Relaxed structures from a DFT study of the recoil ejection of HfF from the surface of fluorinated monoclinic HfO2(001), with 7.6 bridging F per nm², then modified (O replaced by 2 F: 0.9 per nm²); 1 Hf-F and 1 F-Hf bonds to the surface and whose Hf lies 2.23 Å below the highest atom

They can include metastable forms, forms that only their symmetry keeps from distorting, and reference structures, such as a clean host or a free molecule. Many lattices were held, and may come from another functional. Learned potentials proposed many of the starting structures, and made any amorphous part.

A slab (18 F, 32 Hf and 55 O atoms), relaxed in r2SCAN with the first 28 atoms held:
105
Lattice="10.179 0 0 0 10.3684 0 0 0 25.2" pbc="T T F"
F 4.031 1.17 2
F 9.121 1.17 2
F 4.032 6.354 2
F 9.121 6.354 2
O 4.256 3.743 2.235
O 9.346 3.743 2.235
O 4.256 8.927 2.235
O 9.346 8.927 2.235
F 1.398 0.967 2.609
F 6.487 0.967 2.609
F 1.398 6.151 2.609
F 6.488 6.151 2.609
Hf 3.034 4.912 3.149
Hf 8.123 4.912 3.149
Hf 3.034 10.096 3.149
Hf 8.123 10.096 3.149
Hf 0.001 2.387 3.374
Hf 5.09 2.387 3.374
Hf 0 7.572 3.374
Hf 5.09 7.572 3.374
O 1.676 3.53 3.748
O 6.765 3.53 3.748
O 1.676 8.714 3.748
O 6.765 8.714 3.748
O 3.606 1.24 4.465
O 8.695 1.24 4.466
O 3.606 6.424 4.466
O 8.695 6.424 4.465
O 4.03 3.895 4.76
O 9.122 3.893 4.759
O 4.037 9.073 4.757
O 9.116 9.08 4.768
O 0.842 1.61 5.268
O 5.941 1.606 5.262
O 0.848 6.791 5.263
O 5.929 6.797 5.269
Hf 2.455 2.778 5.648
Hf 7.55 2.779 5.656
Hf 2.461 7.958 5.651
Hf 7.537 7.968 5.656
Hf 4.735 0.211 6.106
Hf 9.789 0.231 6.111
Hf 4.699 5.411 6.108
Hf 9.797 5.411 6.106
O 1.267 4.228 6.434
O 6.361 4.234 6.417
O 1.268 9.411 6.422
O 6.381 9.409 6.454
O 3.146 1.314 7.037
O 8.222 6.518 7.047
O 8.224 1.328 7.065
O 3.133 6.509 7.052
O 3.594 3.839 7.319
O 8.701 3.841 7.319
O 3.619 9.022 7.313
O 8.711 9.037 7.354
O 0.386 0.934 7.943
O 5.487 0.925 7.94
O 0.373 6.122 7.946
O 5.474 6.122 7.948
Hf 7.151 4.952 8.242
Hf 2.053 10.13 8.234
Hf 2.03 4.946 8.272
Hf 7.172 10.145 8.335
Hf 4.266 2.362 8.681
Hf 9.36 2.375 8.746
Hf 4.306 7.583 8.727
Hf 9.345 7.588 8.723
O 5.901 3.535 9.033
O 0.822 3.553 9.104
O 0.859 8.683 9.068
O 5.932 8.738 9.11
O 2.68 1.269 9.606
O 7.8 6.463 9.622
O 7.822 1.266 9.692
O 2.708 6.455 9.654
O 3.182 3.907 9.897
O 8.205 3.959 9.868
O 3.158 9.126 9.86
O 8.291 9.089 9.961
O 5.034 1.637 10.571
O 10.141 1.681 10.622
O 0.015 6.788 10.648
O 5.028 6.889 10.644
Hf 6.607 2.92 10.921
Hf 1.661 7.951 10.853
Hf 1.64 2.776 10.999
Hf 6.758 7.973 11.001
Hf 3.699 0.271 11.214
Hf 3.873 5.302 11.222
Hf 8.789 5.431 11.237
Hf 8.878 0.305 11.452
F 0.297 9.336 11.56
F 0.282 4.233 11.715
O 5.418 4.26 11.68
F 5.318 9.411 11.723
F 7.238 1.399 12.148
O 2.526 1.467 12.147
F 2.562 6.616 12.195
O 7.591 6.615 12.152
F 7.944 3.857 12.31
F 2.677 9.11 12.278
F 2.655 4.1 12.354
F 7.702 9.228 12.384
F 9.545 0.804 13.154

A slab (18 F, 32 Hf and 55 O atoms), relaxed in PBEsol with the first 28 atoms held:
105
Lattice="10.179 0 0 0 10.3684 0 0 0 25.2" pbc="T T F"
F 4.031 1.17 2
F 9.121 1.17 2
F 4.032 6.354 2
F 9.121 6.354 2
O 4.256 3.743 2.235
O 9.346 3.743 2.235
O 4.256 8.927 2.235
O 9.346 8.927 2.235
F 1.398 0.967 2.609
F 6.487 0.967 2.609
F 1.398 6.151 2.609
F 6.488 6.151 2.609
Hf 3.034 4.912 3.149
Hf 8.123 4.912 3.149
Hf 3.034 10.096 3.149
Hf 8.123 10.096 3.149
Hf 0.001 2.387 3.374
Hf 5.09 2.387 3.374
Hf 0 7.572 3.374
Hf 5.09 7.572 3.374
O 1.676 3.53 3.748
O 6.765 3.53 3.748
O 1.676 8.714 3.748
O 6.765 8.714 3.748
O 3.606 1.24 4.465
O 8.695 1.24 4.466
O 3.606 6.424 4.466
O 8.695 6.424 4.465
O 4.034 3.897 4.747
O 9.128 3.894 4.745
O 4.042 9.076 4.743
O 9.12 9.082 4.755
O 0.837 1.624 5.267
O 5.937 1.621 5.261
O 0.844 6.805 5.262
O 5.924 6.811 5.267
Hf 2.461 2.784 5.635
Hf 7.557 2.787 5.643
Hf 2.467 7.967 5.639
Hf 7.544 7.977 5.645
Hf 4.733 0.217 6.093
Hf 9.784 0.237 6.099
Hf 4.696 5.417 6.094
Hf 9.797 5.415 6.092
O 1.274 4.24 6.409
O 6.365 4.248 6.389
O 1.271 9.425 6.394
O 6.387 9.426 6.429
O 3.144 1.314 7.023
O 3.131 6.509 7.043
O 8.223 6.518 7.034
O 8.218 1.327 7.056
O 3.592 3.838 7.294
O 8.699 3.836 7.291
O 3.615 9.019 7.281
O 8.706 9.034 7.324
O 0.374 0.923 7.934
O 5.475 0.913 7.932
O 0.365 6.11 7.933
O 5.467 6.113 7.931
Hf 2.028 4.939 8.247
Hf 7.149 4.95 8.21
Hf 2.051 10.13 8.203
Hf 7.17 10.14 8.308
Hf 4.256 2.36 8.657
Hf 9.344 2.367 8.723
Hf 4.29 7.576 8.697
Hf 9.334 7.58 8.695
O 5.899 3.527 8.989
O 0.853 8.676 9.023
O 0.818 3.538 9.067
O 5.927 8.724 9.063
O 2.664 1.274 9.577
O 2.694 6.453 9.627
O 7.781 6.466 9.593
O 7.806 1.267 9.672
O 8.199 3.962 9.824
O 3.148 9.129 9.81
O 3.171 3.909 9.859
O 8.278 9.091 9.92
O 5.02 1.653 10.543
O 10.126 1.682 10.598
O 0.004 6.79 10.603
O 5.009 6.897 10.608
Hf 1.651 7.957 10.808
Hf 6.601 2.93 10.878
Hf 1.627 2.78 10.958
Hf 6.743 7.976 10.952
Hf 3.684 0.279 11.166
Hf 3.85 5.312 11.183
Hf 8.773 5.44 11.191
Hf 8.857 0.303 11.418
F 0.268 9.318 11.519
O 5.408 4.278 11.624
F 0.265 4.237 11.666
F 5.301 9.414 11.667
F 7.237 1.42 12.123
O 2.519 1.474 12.112
O 7.588 6.631 12.115
F 2.571 6.64 12.169
F 2.663 9.123 12.221
F 7.922 3.878 12.266
F 2.633 4.106 12.315
F 7.667 9.234 12.341
F 9.53 0.772 13.125

A slab (18 F, 32 Hf and 55 O atoms), relaxed in RPBE with the first 28 atoms held:
105
Lattice="10.179 0 0 0 10.3684 0 0 0 25.2" pbc="T T F"
F 4.031 1.17 2
F 9.121 1.17 2
F 4.032 6.354 2
F 9.121 6.354 2
O 4.256 3.743 2.235
O 9.346 3.743 2.235
O 4.256 8.927 2.235
O 9.346 8.927 2.235
F 1.398 0.967 2.609
F 6.487 0.967 2.609
F 1.398 6.151 2.609
F 6.488 6.151 2.609
Hf 3.034 4.912 3.149
Hf 8.123 4.912 3.149
Hf 3.034 10.096 3.149
Hf 8.123 10.096 3.149
Hf 0.001 2.387 3.374
Hf 5.09 2.387 3.374
Hf 0 7.572 3.374
Hf 5.09 7.572 3.374
O 1.676 3.53 3.748
O 6.765 3.53 3.748
O 1.676 8.714 3.748
O 6.765 8.714 3.748
O 3.606 1.24 4.465
O 8.695 1.24 4.466
O 3.606 6.424 4.466
O 8.695 6.424 4.465
O 4.03 3.899 4.812
O 9.124 3.896 4.809
O 4.039 9.077 4.806
O 9.116 9.083 4.821
O 0.849 1.594 5.311
O 5.949 1.592 5.302
O 0.855 6.776 5.304
O 5.936 6.779 5.306
Hf 2.454 2.775 5.707
Hf 7.551 2.775 5.714
Hf 2.462 7.955 5.708
Hf 7.534 7.965 5.713
Hf 4.738 0.213 6.176
Hf 9.788 0.233 6.182
Hf 4.699 5.414 6.177
Hf 9.798 5.414 6.175
O 1.261 4.207 6.535
O 6.353 4.21 6.519
O 1.261 9.388 6.524
O 6.375 9.389 6.552
O 3.14 1.314 7.113
O 8.217 1.324 7.139
O 3.126 6.505 7.122
O 8.216 6.516 7.12
O 3.601 3.842 7.448
O 8.713 3.838 7.441
O 3.629 9.02 7.433
O 8.718 9.04 7.486
O 0.391 0.947 8.049
O 5.495 0.944 8.041
O 0.378 6.14 8.049
O 5.487 6.143 8.043
Hf 2.029 4.944 8.404
Hf 7.154 4.948 8.368
Hf 2.055 10.125 8.361
Hf 7.175 10.148 8.474
Hf 4.267 2.362 8.82
Hf 9.368 2.373 8.89
Hf 4.315 7.582 8.866
Hf 9.345 7.59 8.865
O 5.888 3.563 9.207
O 0.847 8.707 9.246
O 0.817 3.571 9.282
O 5.924 8.762 9.282
O 2.677 1.27 9.757
O 7.816 1.28 9.847
O 2.707 6.46 9.801
O 7.795 6.471 9.777
O 8.213 3.967 10.04
O 3.164 9.128 10.031
O 3.186 3.911 10.094
O 8.291 9.105 10.157
O 5.041 1.63 10.735
O 10.145 1.674 10.812
O 0.024 6.773 10.821
O 5.035 6.888 10.824
Hf 1.666 7.949 11.041
Hf 6.61 2.921 11.109
Hf 1.647 2.781 11.21
Hf 6.771 7.981 11.204
Hf 3.71 0.264 11.405
Hf 3.886 5.298 11.438
Hf 8.795 5.424 11.435
Hf 8.888 0.32 11.708
F 0.292 9.314 11.823
O 5.446 4.268 11.918
F 0.313 4.252 11.979
F 5.344 9.422 11.986
F 7.193 1.374 12.382
O 2.525 1.45 12.36
F 2.548 6.602 12.428
O 7.581 6.598 12.367
F 7.985 3.82 12.537
F 2.704 9.095 12.506
F 2.713 4.068 12.629
F 7.761 9.194 12.661
F 9.576 0.876 13.411
